First-principles data

## platinum tin selenide (PtSnSe) (Pca2$_1$)
r²SCAN results
occupation n_4p per Se atom: 4.4
centre of gravity of the occupied Se 4p states with respect to the top of the valence band: -3.43 eV

## cesium silver chloride (CsAgCl$_2$) (Cmcm)
r2SCAN+rVV10 results
occupation n_5p per Cs atom: 6.0
centre of gravity of the occupied Cs 5p states with respect to the top of the valence band: -7.53 eV
occupation n_4d per Ag atom: 9.9
centre of gravity of the occupied Ag 4d states with respect to the top of the valence band: -2.02 eV
occupation n_3p per Cl atom: 5.7
centre of gravity of the occupied Cl 3p states with respect to the top of the valence band: -2.58 eV

## paramontroseite VO$_2$
r2SCAN+U results
occupation n_3d per V atom: 2.9
occupied V 3d band center relative to the Fermi level: -3.93 eV
occupation n_2p per O atom: 4.8
occupied O 2p band center relative to the Fermi level: -4.40 eV

## intermetallic Mg$_2$ZnGa$_8$ (P4/mmm)
r²SCAN results
occupation n_3d per Zn atom: 9.9
occupied Zn 3d band center relative to the Fermi level: -7.97 eV
occupation n_4s per Ga atom: 1.3
occupied Ga 4s band center relative to the Fermi level: -5.80 eV
occupation n_4p per Ga atom: 2.2
occupied Ga 4p band center relative to the Fermi level: -3.92 eV

## HfRu4Sn3 (I4/mmm)
r²SCAN results
occupation n_5d per Hf atom: 2.9
occupied Hf 5d band center relative to the Fermi level: -3.58 eV
occupation n_4d per Ru atom: 7.6
occupied Ru 4d band center relative to the Fermi level: -2.95 eV
occupation n_5s per Sn atom: 1.2
occupied Sn 5s band center relative to the Fermi level: -9.27 eV

## CuSe (Cmcm)
r²SCAN results
occupation n_3d per Cu atom: 9.7
occupied Cu 3d band center relative to the Fermi level: -2.28 eV
occupation n_4p per Se atom: 4.6
occupied Se 4p band center relative to the Fermi level: -3.82 eV

## benitoite (TiBaSi$_3$O$_9$)
r²SCAN results
occupation n_2p per O atom: 5.1
centre of gravity of the occupied O 2p states with respect to the top of the valence band: -2.69 eV

## tantalum tungsten molybdenum silicide (Ta$_2$WMo$_2$Si$_3$) (Ibam)
r²SCAN results
occupation n_5d per Ta atom: 4.2
occupied Ta 5d band center relative to the Fermi level: -2.97 eV
occupation n_5d per W atom: 5.1
occupied W 5d band center relative to the Fermi level: -3.28 eV
occupation n_4d per Mo atom: 5.4
occupied Mo 4d band center relative to the Fermi level: -2.85 eV

## HfZrPt4Zn2 (P4/mmm)
r²SCAN results
occupation n_5d per Hf atom: 3.2
occupied Hf 5d band center relative to the Fermi level: -3.89 eV
occupation n_4d per Zr atom: 3.2
occupied Zr 4d band center relative to the Fermi level: -3.58 eV
occupation n_5d per Pt atom: 9.0
occupied Pt 5d band center relative to the Fermi level: -4.40 eV

## calcium manganese copper arsenide (CaMnCuAs$_2$) (I-4m2)
r²SCAN results
occupation n_3d per Mn atom: 5.6
occupied Mn 3d band center relative to the Fermi level: -3.32 eV
occupation n_3d per Cu atom: 9.7
occupied Cu 3d band center relative to the Fermi level: -3.22 eV
occupation n_4s per As atom: 1.8
occupied As 4s band center relative to the Fermi level: -11.36 eV

## intermetallic YNiAl$_2$ (Cmcm)
r²SCAN results
occupation n_4d per Y atom: 2.1
occupied Y 4d band center relative to the Fermi level: -2.14 eV
occupation n_3d per Ni atom: 8.9
occupied Ni 3d band center relative to the Fermi level: -2.17 eV
occupation n_3p per Al atom: 2.3
occupied Al 3p band center relative to the Fermi level: -2.83 eV

## ordered RhSn$_{0.75}$Ge$_{0.25}$ (Pm)
r²SCAN results
occupation n_4d per Rh atom: 8.5
occupied Rh 4d band center relative to the Fermi level: -2.47 eV
occupation n_5s per Sn atom: 1.4
occupied Sn 5s band center relative to the Fermi level: -7.68 eV
occupation n_5p per Sn atom: 2.4
occupied Sn 5p band center relative to the Fermi level: -3.36 eV

## C$_{13}$H$_{10}$BrNO$_2$ (P-1)
r2SCAN+rVV10 results
occupation n_2p per C atom: 2.7
centre of gravity of the occupied C 2p states with respect to the top of the valence band: -5.34 eV
occupation n_1s per H atom: 0.6
centre of gravity of the occupied H 1s states with respect to the top of the valence band: -6.59 eV
occupation n_2p per O atom: 4.6
centre of gravity of the occupied O 2p states with respect to the top of the valence band: -5.41 eV

## rubidium lithium strontium iodide (RbLiSr$_2$I$_6$) (R3)
r2SCAN+rVV10 results
occupation n_4p per Rb atom: 6.0
centre of gravity of the occupied Rb 4p states with respect to the top of the valence band: -9.51 eV
occupation n_5p per I atom: 5.7
centre of gravity of the occupied I 5p states with respect to the top of the valence band: -0.89 eV

## C$_{13}$H$_{11}$ClCuN$_3$ (Cmc2$_1$)
r2SCAN+rVV10 results
occupation n_1s per H atom: 0.6
centre of gravity of the occupied H 1s states with respect to the top of the valence band: -7.11 eV
occupation n_3p per Cl atom: 5.6
centre of gravity of the occupied Cl 3p states with respect to the top of the valence band: -3.53 eV

## rubidium potassium gold arsenide (Rb$_2$KAu$_3$As$_2$) (R-3m)
r2SCAN+rVV10 results
occupation n_4p per Rb atom: 6.0
centre of gravity of the occupied Rb 4p states with respect to the top of the valence band: -11.56 eV
occupation n_3p per K atom: 6.0
centre of gravity of the occupied K 3p states with respect to the top of the valence band: -15.03 eV
occupation n_5d per Au atom: 9.7
centre of gravity of the occupied Au 5d states with respect to the top of the valence band: -3.56 eV

## Ca$_2$AsI (R-3m)
r2SCAN+rVV10 results
occupation n_4s per As atom: 1.8
centre of gravity of the occupied As 4s states with respect to the top of the valence band: -9.00 eV
occupation n_4p per As atom: 5.0
centre of gravity of the occupied As 4p states with respect to the top of the valence band: -0.82 eV
occupation n_5p per I atom: 5.7
centre of gravity of the occupied I 5p states with respect to the top of the valence band: -3.75 eV

## intermetallic AcAu$_2$In$_2$ (I4/mmm)
r²SCAN results
occupation n_6d per Ac atom: 2.1
occupied Ac 6d band center relative to the Fermi level: -2.68 eV
occupation n_5f per Ac atom: 0.4
occupied Ac 5f band center relative to the Fermi level: -2.99 eV
occupation n_5d per Au atom: 9.5
occupied Au 5d band center relative to the Fermi level: -4.87 eV

## Ba3NpF10 (Cmcm)
r2SCAN+U results
occupation n_5p per Ba atom: 5.9
centre of gravity of the occupied Ba 5p states with respect to the top of the valence band: -10.41 eV
occupation n_6d per Np atom: 1.2
centre of gravity of the occupied Np 6d states with respect to the top of the valence band: -4.36 eV
occupation n_5f per Np atom: 3.6
centre of gravity of the occupied Np 5f states with respect to the top of the valence band: -0.77 eV

## lanthanum rhodium platinum bromide (La$_4$RhPtBr$_2$) (P2/m)
r2SCAN+rVV10 results
occupation n_5d per Pt atom: 8.8
occupied Pt 5d band center relative to the Fermi level: -4.13 eV
occupation n_4p per Br atom: 5.4
occupied Br 4p band center relative to the Fermi level: -5.92 eV

## titanium oxide (Ti$_2$O$_3$) (P-1)
r2SCAN+U results
occupation n_3d per Ti atom: 2.1
centre of gravity of the occupied Ti 3d states with respect to the top of the valence band: -3.70 eV
occupation n_2p per O atom: 5.0
centre of gravity of the occupied O 2p states with respect to the top of the valence band: -5.36 eV

## barium lanthanum copper oxide (Ba$_3$La$_3$Cu$_6$O$_{14}$) (Fmm2)
r²SCAN results
occupation n_3d per Cu atom: 9.2
occupied Cu 3d band center relative to the Fermi level: -2.96 eV
occupation n_2p per O atom: 5.1
occupied O 2p band center relative to the Fermi level: -3.03 eV

## lanthanum tin sulfide (La$_6$SnS$_5$) (C2/m)
r2SCAN+rVV10 results
occupation n_5d per La atom: 2.0
occupation n_4f per La atom: 0.2
occupied La 4f band center relative to the Fermi level: -2.27 eV
occupation n_5s per Sn atom: 1.3
occupied Sn 5s band center relative to the Fermi level: -7.08 eV
occupation n_5p per Sn atom: 2.9

## Au$_2$NiGeO$_4$ (P2/m)
r2SCAN+U results
occupation n_4p per Ge atom: 0.9
centre of gravity of the occupied Ge 4p states with respect to the top of the valence band: -7.16 eV
occupation n_2p per O atom: 5.0
centre of gravity of the occupied O 2p states with respect to the top of the valence band: -5.42 eV

## AgCsTeS$_3$ (P2$_1$/c)
r2SCAN+rVV10 results
occupation n_5p per Te atom: 3.1
occupation n_3p per S atom: 4.8
centre of gravity of the occupied S 3p states with respect to the top of the valence band: -2.13 eV

## lanthanum europium palladium silicide (LaEuPd$_4$Si$_4$) (P4/mmm)
r²SCAN results
occupation n_4f per Eu atom: 6.7
occupied Eu 4f band center relative to the Fermi level: -0.40 eV
occupation n_4d per Pd atom: 9.2
occupied Pd 4d band center relative to the Fermi level: -3.71 eV
occupation n_3p per Si atom: 2.8
occupied Si 3p band center relative to the Fermi level: -3.31 eV

## MgTiSnP$_3$O$_{12}$ (R3c)
r2SCAN+U results
occupation n_3p per P atom: 1.0
centre of gravity of the occupied P 3p states with respect to the top of the valence band: -7.78 eV
occupation n_2p per O atom: 5.0
centre of gravity of the occupied O 2p states with respect to the top of the valence band: -5.49 eV

## cesium potassium scandium fluoride (Cs$_2$KSc$_3$F$_{12}$) (R-3m)
r²SCAN results
occupation n_5p per Cs atom: 6.0
centre of gravity of the occupied Cs 5p states with respect to the top of the valence band: -4.21 eV
occupation n_3p per K atom: 6.0
centre of gravity of the occupied K 3p states with respect to the top of the valence band: -8.87 eV
occupation n_3d per Sc atom: 1.0
centre of gravity of the occupied Sc 3d states with respect to the top of the valence band: -2.07 eV

## U6Ni (I4/mcm)
r²SCAN results
occupation n_6d per U atom: 2.6
occupied U 6d band center relative to the Fermi level: -2.29 eV
occupation n_5f per U atom: 3.0
occupied U 5f band center relative to the Fermi level: -0.99 eV
occupation n_3d per Ni atom: 8.6
occupied Ni 3d band center relative to the Fermi level: -2.82 eV

## ternary skutterudite Ge$_3$Ir$_2$Se$_3$ (R-3)
r²SCAN results
occupation n_4s per Ge atom: 1.5
centre of gravity of the occupied Ge 4s states with respect to the top of the valence band: -8.64 eV
occupation n_4p per Ge atom: 2.4
centre of gravity of the occupied Ge 4p states with respect to the top of the valence band: -3.86 eV
occupation n_5d per Ir atom: 7.9
centre of gravity of the occupied Ir 5d states with respect to the top of the valence band: -3.20 eV

## Gd2HfO5 (Cmcm)
r²SCAN results
occupation n_2p per O atom: 4.9
centre of gravity of the occupied O 2p states with respect to the top of the valence band: -1.77 eV

## Cs2CaV2O7 (P21/c)
r²SCAN results
occupation n_5p per Cs atom: 5.9
centre of gravity of the occupied Cs 5p states with respect to the top of the valence band: -6.21 eV
occupation n_3d per V atom: 3.0
centre of gravity of the occupied V 3d states with respect to the top of the valence band: -2.69 eV
occupation n_2p per O atom: 4.9
centre of gravity of the occupied O 2p states with respect to the top of the valence band: -1.62 eV